compound  system  functional  remark  result
wurtzite Al0.75Sc0.25N co-doped with Zn (8.33% of cation sites) and Hf (8.33% of cation sites)  no applied stress, one quasirandom Al28Sc12Hf4Zn4N48 supercell, lowest-energy route found for polarity inversion of 48 f.u., path unconstrained  r²SCAN+rVV10  not checked against measurements  barrier height for polarization switching 62.3 meV per formula unit
Er-substituted polar orthorhombic HfO2 with Er on 6.25% of cation sites and 1.56% of the O sites vacant to compensate it  (111) film with ε_xx = ε_yy = -2% in the film plane, one Hf30Er2O63 SQS supercell, homogeneous reversal via space group Pbcm, O atoms traversing the cation planes  r2SCAN meta-GGA  not checked against measurements  barrier height for polarization switching 164.2 meV per formula unit; energy of the switched state relative to the initial state, with the dopant sites unchanged 8.7 meV per formula unit; spontaneous polarization P_s (half the switched charge along c) 67.4 μC/cm²
Ba-substituted polar orthorhombic Hf0.5Zr0.5O2 with Ba on 3.12% of cation sites and 1.56% of the O sites vacant to compensate it  (111) film, 0% biaxial strain, one Zr16Hf15BaO63 SQS, lowest-barrier unconstrained switching path found, 32 f.u.  DFT (PBEsol)  not checked against measurements  barrier height for polarization switching 45.2 meV per formula unit
polar orthorhombic Hf0.25Zr0.75O2 with Ge substituting for 3.12% of the cations  stress-free, single Zr24Hf7GeO64 special quasirandom structure, collective polarization reversal through the Pbcm intermediate with oxygen crossing the cation planes  r²SCAN+rVV10  not checked against measurements  barrier height for polarization switching 142.3 meV per formula unit; energy of the switched state relative to the initial state, with the dopant sites unchanged -0.1 meV per formula unit; spontaneous polarization P_s (half the switched charge along c) 71.5 μC/cm²
polar orthorhombic ZrO2 with Ti substituting for 12.5% of the cations  (111) film with ε_xx = ε_yy = 0% in the film plane, one Zr28Ti4O64 SQS supercell, homogeneous reversal via space group Pbcm, O atoms traversing the cation planes  DFT-LDA  not checked against measurements  barrier height for polarization switching 102.9 meV per formula unit; energy of the switched state relative to the initial state, with the dopant sites unchanged 0.0 meV per formula unit; spontaneous polarization P_s (half the switched charge along c) 67.2 μC/cm²
La-substituted polar orthorhombic HfO2 with La on 6.25% of cation sites and 1.56% of the O sites vacant to compensate it  (111) layer under equibiaxial strain of +1%, one Hf30La2O63 special quasi-random cell, domain-wall-free switching with interchange of spacer and polar sublayers  DFT (PBEsol)  not checked against measurements; the band's highest image may be no saddle  barrier height for polarization switching 71.1 meV per formula unit
Pca21-phase ZrO2 doped with 3.12% La and 3.12% Sc (cation-site basis) and containing 1.56% compensating O vacancies (O-site basis)  σ = 0, one Zr30LaScO63 SQS supercell, coherent polarization reversal with polar/spacer layer exchange  HSE06 on r²SCAN+rVV10 geometries  not checked against measurements  barrier height for polarization switching 36.7 meV per formula unit
Er-substituted polar orthorhombic ZrO2 with Er on 6.25% of cation sites and 1.56% of the O sites vacant to compensate it  (111) layer under equibiaxial strain of 0%, one Zr30Er2O63 special quasi-random cell, domain-wall-free switching with interchange of spacer and polar sublayers  r²SCAN+rVV10  not checked against measurements  barrier height for polarization switching 33.1 meV per formula unit; energy of the switched state relative to the initial state, with the dopant sites unchanged 14.9 meV per formula unit; spontaneous polarization P_s (half the switched charge along c) 48.0 μC/cm²; out-of-plane P_s 27.9 μC/cm²
wurtzite GaN with Ca on 16.7% of the cation sites and Hf on 16.7% of the cation sites  (0001) film at +2% biaxial strain, one quasi-random Ga32Ca8Hf8N48 cell, uniform polarization reversal through the layered hexagonal structure  r2SCAN meta-GGA  not checked against measurements  barrier height for polarization switching 256.7 meV per formula unit; energy of the switched state relative to the initial state, with the dopant sites unchanged -0.9 meV per formula unit; spontaneous polarization P_s (half the switched charge along c) 104.5 μC/cm²
polar orthorhombic HfO2 with Ti substituting for 12.5% of the cations  (001) film, 0% biaxial strain, one Hf28Ti4O64 SQS, lowest-barrier unconstrained switching path found, 32 f.u.  r2SCAN meta-GGA  not checked against measurements; the path passes a structure below both polar states  barrier height for polarization switching 35.1 meV per formula unit
wurtzite AlN co-doped with Zn (16.7% of cation sites) and Si (16.7% of cation sites)  (0001) film, -2% biaxial strain, one Al32Zn8Si8N48 SQS, lowest-barrier unconstrained switching path found, 48 f.u.  r²SCAN+rVV10  not checked against measurements  barrier height for polarization switching 97.4 meV per formula unit
wurtzite AlN with Si on 8.33% of the cation sites and C on 8.33% of the anion sites  no applied stress, one quasirandom Al44Si4C4N44 supercell, lowest-energy route found for polarity inversion of 48 f.u., path unconstrained  HSE06 on r²SCAN+rVV10 geometries  not checked against measurements  barrier height for polarization switching 95.5 meV per formula unit